CuBe$_{2}$AlO$_{4}$ (P$\bar{3}$m1, No. 164), temperature: 300 by Boltzmann equation in PET-MAD, on a structure that the potential relaxed and DFT didn't => MLIP-BTE ⟨κ$_{lat}$⟩ at room temperature 81.94 W m-1 K-1, maximum directional lattice thermal conductivity κ$_{lat}$ at room temperature (BTE with MLIP force constants) 99.67 W m-1 K-1, lowest directional lattice thermal conductivity at room temperature from the Boltzmann transport equation with a machine-learning interatomic potential 46.48 W m-1 K-1, ratio of maximum to minimum directional lattice thermal conductivity at room temperature from the Boltzmann transport equation with a machine learning interatomic potential 2.14, direction-averaged LTC in the isotopically pure limit at room temperature (MLP-based phonon BTE) 84.21 W m-1 K-1, mean relative phonon linewidth at room temperature (BTE, machine-learning potential) 0.40 %
NaTaTeSe (P63mc), temperature: 300 by Boltzmann equation in PET-MAD, on a structure that the potential relaxed and DFT didn't => MLIP-BTE ⟨κ$_{lat}$⟩ at room temperature 4.78 W m-1 K-1, maximum directional lattice thermal conductivity κ$_{lat}$ at room temperature (BTE with MLIP force constants) 6.32 W m-1 K-1, lowest directional lattice thermal conductivity at room temperature from the Boltzmann transport equation with a machine-learning interatomic potential 1.69 W m-1 K-1, ratio of maximum to minimum directional lattice thermal conductivity at room temperature from the Boltzmann transport equation with a machine learning interatomic potential 3.74, direction-averaged LTC in the isotopically pure limit at room temperature (MLP-based phonon BTE) 4.83 W m-1 K-1, mean relative phonon linewidth at room temperature (BTE, machine-learning potential) 1.27 %
tetragonal CuBeAuSiTe4 (I-4), temperature: 300 by Boltzmann equation in PET-MAD, on a structure that the potential relaxed and DFT didn't => MLIP-BTE ⟨κ$_{lat}$⟩ at room temperature 0.76 W m-1 K-1, maximum directional lattice thermal conductivity κ$_{lat}$ at room temperature (BTE with MLIP force constants) 0.81 W m-1 K-1, lowest directional lattice thermal conductivity at room temperature from the Boltzmann transport equation with a machine-learning interatomic potential 0.67 W m-1 K-1, ratio of maximum to minimum directional lattice thermal conductivity at room temperature from the Boltzmann transport equation with a machine learning interatomic potential 1.22, direction-averaged LTC in the isotopically pure limit at room temperature (MLP-based phonon BTE) 0.78 W m-1 K-1, mean relative phonon linewidth at room temperature (BTE, machine-learning potential) 4.96 %
Na$_{3}$AlAs$_{2}$ (P2$_{1}$/c, No. 14), temperature: 300 by Boltzmann equation in PET-MAD, on a structure that the potential relaxed and DFT didn't => MLIP-BTE ⟨κ$_{lat}$⟩ at room temperature 1.17 W m-1 K-1, maximum directional lattice thermal conductivity κ$_{lat}$ at room temperature (BTE with MLIP force constants) 1.36 W m-1 K-1, lowest directional lattice thermal conductivity at room temperature from the Boltzmann transport equation with a machine-learning interatomic potential 0.88 W m-1 K-1, ratio of maximum to minimum directional lattice thermal conductivity at room temperature from the Boltzmann transport equation with a machine learning interatomic potential 1.55, direction-averaged LTC in the isotopically pure limit at room temperature (MLP-based phonon BTE) 1.17 W m-1 K-1, mean relative phonon linewidth at room temperature (BTE, machine-learning potential) 2.89 %